{"compound": "amorphous InGaZnO4", "system": "In atom (bonded to 5 O; 2.90 Å from the defect) at an O vacancy holding two H (charge +2; as one H on metal and a hydroxyl; the missing O was bonded to 1 In, 1 Ga and 1 Zn; nearest metals Zn at 1.9 Å, Ga at 2.0 Å, In at 2.5 Å, Ga at 2.7 Å and Ga at 3.1 Å)", "method": "r²SCAN", "remark": "such values missed their lab check, which had only other elements; a learned potential made the glass; the sign means little, as η is near 1", "C_Q(¹¹⁵In) [MHz]": -190, "EFG asymmetry parameter η": 0.96}